{"compound": "single Cu adatom on Cu(100) with 25% of the surface-layer atoms replaced by Pd", "method": "r2SCAN+rVV10", "remark": "the added element's arrangement is assumed", "shortest adatom–Cu bond length at the saddle point of the hop with the lowest activation energy [Å]": 2.27, "transition-state height above the clean surface's topmost atom, for the lowest-barrier hop [Å]": 1.82, "Bader charge in the transition state (TS) of the easiest hop [e]": 0.09, "magnitude of the adatom's Hirshfeld spin moment at the transition state of the lowest-barrier hop [μ_B]": 0.00}